Simulation summary

Within PBE+D3(BJ), ordered In0.5Ga0.5S0.5Se0.5 [P-3m1] is found to have a V/N of 25.2 Å^3/atom. The (010) face of In2Al2N3P [Cm] (7.0 Å film) was studied in PBEsol, where its ionisation energy equals 5.48 eV.